Calculated properties

amorphous InGaZnO4, Ga atom (neighbours O at 1.90, 1.90, 1.94 and 2.03 Å; H at 1.66 Å; nearest metal Ga at 2.82 Å; 1.66 Å from the defect) at an O vacancy holding one H (charge -1; as H on metal; the missing O was bonded to 2 Ga and 1 Zn; nearest metals Ga at 1.4 Å, Zn at 1.9 Å, Ga at 2.3 Å, Ga at 3.0 Å and Zn at 3.4 Å) by LAK on r2SCAN geometries (remark: such values missed their lab check; a learned potential made the glass; it may ionize in a larger cell; metals trap two of the electrons, and in HSE06 such forms are almost never as stable as charge +1) -> quadrupole coupling C_Q of ⁷¹Ga -22.2 MHz, field-gradient asymmetry η 0.74
HCHO on the methylcyclopentadienyl-modified Rh(111) slab (initial MeCp surface density 1.9 per nm²), 1.57 nm² surface supercell by rev-vdW-DF2 (remark: this method missed its lab check on clean surfaces) -> adsorption energy (negative if bound) -1.09 eV
added Be atom in a-Ni₅₀Zr₅₀, inserted into the largest voids, then relaxed, average over sites by PBEsol on r2SCAN geometries (remark: not checked against measurements; a learned potential made the glass) -> solution energy (against bulk Be) -0.09 eV
amorphous SiO₂ slab carrying 4.1 F atoms per nm² of surface, etch step (*O)2SiF2 + CHF3(g) → (*O)SiF3 + *OCHF2 (CHF3 breaking the Si-O back bond; once the site has reacted with 1 HF), 1.45 nm² slab cell, reaction at the Si with starting bonds of 1.56 and 1.57 Å to F and 1.60 and 1.60 Å to O, of which the 1.60 Å one is cleaved by rev-vdW-DF2//r2SCAN+rVV10 (remark: not checked against measurements; one patch of a glass that a learned potential made; one site of one small amorphous model; the surface is metastable, as it has a lower form) -> adsorption energy before reaction (negative if bound) -0.30 eV, reaction energy (from the separated reactants to the product) -0.33 eV, reaction energy (from the separated reactants to the product, at the best site found) -0.42 eV
diamond cubic silicon (Fd-3m, no. 227), Liᵢ–Au_{Si}, charge -2, C3v symmetry, atom: the defect's Li, with 1 Au and 9 Si as neighbours by DFT (r2SCAN) -> single-atom (Einstein) wavenumber (stiffest axis, with all other atoms held) 474 cm-1, single-atom (Einstein) wavenumber (middle axis, with all other atoms held) 382 cm-1, single-atom (Einstein) wavenumber (softest axis, with all other atoms held) 379 cm-1, single-atom (Einstein) wavenumber (stiffest axis, with all other atoms held, 64-site cell, one k-point) 470 cm-1
cubic boron phosphide, point defect Ru_{B}, net charge +1 e by r2SCAN + T-matrix (remark: not checked against measurements) -> lowest resonant phonon-scattering frequency (sharp or broad, from the scattering phase shifts) 4.0 THz
wurtzite aluminum nitride, Hᵢ–B_{Al}, spin-polarized, total moment 1 μB at charge state 0 and 0 μB at charge state -1, not the lowest-energy structure but a metastable one at charge state 0 by DD-r2SCAN (remark: one charge is never the lowest (negative U); such barriers missed their lab check, and real ones can be far lower) -> Marcus capture barrier (hole capture at charge -1) 0.70 eV
the reaction Ir(cyclo[CCHCHCHCH])(CO)2* → Ir(CO)2* + cyclo[CCHCHCHCH]* on Si-terminated IrSi(011) (axes b < a < c) by harmonic transition-state theory on RPBE//rev-vdW-DF2 (remark: an adsorbate's ring lies on the surface, and has nearly left its metal) -> log10 of the forward rate constant in s⁻¹ (200 °C) 7.5, log10 of the forward rate constant in s⁻¹ (300 °C) 8.6, log10 of the forward rate constant in s⁻¹ (400 °C) 9.4